First-principles data

When Pb$_2$YLi (P4/mmm) is calculated with r2SCAN meta-GGA, the volume-normalized absorption cross section of a small nanosphere in water (400–700 nm) is 20 μm²/μm³ and the volume-normalized absorption cross section of a small nanosphere in water (700–1350 nm) is 4.3 μm²/μm³.
We ran r2SCAN+rVV10 on VRbFrS$_3$ (C2/m) and found that its average Bader charge of Fr is 0.83 e, its average Bader charge of Rb is 0.83 e, its average Bader charge of V is 1.51 e and its average Bader charge of S is -1.05 e.
We ran r2SCAN meta-GGA on Pd$_2$MgSrGe$_2$ (P$\bar{3}$m1) and found that its Sr 4d partial density of states at the Fermi level per eV per Sr atom is 0.43, its Pd 4d partial density of states at the Fermi level per eV per Pd atom is 0.24, its Ge 4s partial density of states at the Fermi level per eV per Ge atom is 0.032 and its Ge 4p partial density of states at the Fermi level per eV per Ge atom is 0.59.
When LaIBr$_2$ (Cmcm) is calculated with r2SCAN+rVV10 shifted to the HSE06 gap, the static index of refraction (electronic only) is 2.18, the high-frequency dielectric constant ε$_∞$ is 4.77, the n(589 nm) is 2.28, the Δn (long-wavelength limit) is 0.092, the Δn at 589 nm is 0.111 and the Abbe number V$_d$ is 17.
When Al$_2$Fe$_9$Nb (P4/mmm) is calculated with r2SCAN meta-GGA, the volume-normalized absorption cross section of a small nanosphere in water (400–700 nm) is 12 μm²/μm³ and the volume-normalized absorption cross section of a small nanosphere in water (700–1350 nm) is 3.3 μm²/μm³.
When Pt$_2$Ni$_2$TiHf$_2$As$_4$ (Pm) is calculated with r2SCAN meta-GGA, the Hf 5d partial density of states at the Fermi level per eV per Hf atom is 0.28, the Ti 3d partial density of states at the Fermi level per eV per Ti atom is 0.64, the Ni 3d partial density of states at the Fermi level per eV per Ni atom is 0.34, the Pt 5d partial density of states at the Fermi level per eV per Pt atom is 0.12, the As 4s partial density of states at the Fermi level per eV per As atom is 0.011 and the As 4p partial density of states at the Fermi level per eV per As atom is 0.11.
When CoEuGe$_3$ (I4mm) is calculated with r2SCAN+U, the mean local plus induced spin moment per Eu atom is 6.93 μB.
When Hf$_2$GaTe$_4$ (C2/m) is calculated with r2SCAN+rVV10, the shear modulus G is 20.9 GPa, the E is 51.3 GPa, the Poisson's ratio (μ) is 0.22, the calculated density is 7.30 g/cc, the modulus of hydrostatic compression is 29.2 GPa and the universal anisotropy index (5G_V/G$_R$ + K$_V$/K$_R$ − 6) is 0.65.
When InNiCa (Pnma) is calculated with r2SCAN meta-GGA, the average Bader volume per Ca atom is 14.3 Å³, the average Bader volume per Ni atom is 22.2 Å³ and the average Bader volume per In atom is 26.1 Å³.
When CaPd2F6 (C2/c) is calculated with r2SCAN shifted to the HSE06 gap, the refractive index along the a axis at 589 nm is 1.71, the n$_b$(589 nm) is 1.84 and the refractive index n for 589 nm light polarised normal to (001) is 2.04.
When Ag$_5$Mg$_4$Sc (P4/mmm) is calculated with r2SCAN meta-GGA, the zz component of the Sc electric-field-gradient tensor in its principal axis system is -0.45 ×10²¹ V/m², the Sc-site field-gradient asymmetry parameter is 0.00, the abs(C$_Q$) for Sc is 2.37 MHz and the max. NQR freq. (Sc) is 0.509 MHz.
When KSn2(PO4)3 (R-3c) is calculated with r2SCAN + spin-orbit coupling, the spin splitting ΔE$_{VB}$ is 0.00 meV, the α (VB spin splitting) is 0.00 eV Å, the spin splitting of the conduction band is 0.00 meV and the conduction-band spin-splitting constant α is 0.00 eV Å.
We ran r2SCAN+rVV10 shifted to the HSE06 gap on AlCsSe$_2$ (C2/c) and found that its static index of refraction (electronic only) is 2.03, its high-frequency dielectric constant ε$_∞$ is 4.11, its n(589 nm) is 2.10, its Δn (long-wavelength limit) is 0.074, its Δn at 589 nm is 0.082 and its Abbe number V$_d$ is 21.
When CH$_4$LiO$_3$P (P2$_1$/c) is calculated with r2SCAN+rVV10, the incompressibility is 20 GPa.
We ran r2SCAN meta-GGA on Zr3RhSe (Cmcm) and found that its imaginary part of the interband dielectric function at 0.5 eV is 51, its imaginary part of the interband dielectric function at 0.75 eV is 49, its imaginary part of the interband dielectric function at 1 eV is 29, its imaginary part of the interband dielectric function at 1.25 eV is 29, its imaginary part of the interband dielectric function at 1.5 eV is 28 and its imaginary part of the interband dielectric function at 2 eV is 17.
When Co$_{12}$YB$_6$ (R$\bar{3}$m) is calculated with r2SCAN meta-GGA, the mean atomic volume is 9.8 A^3/atom.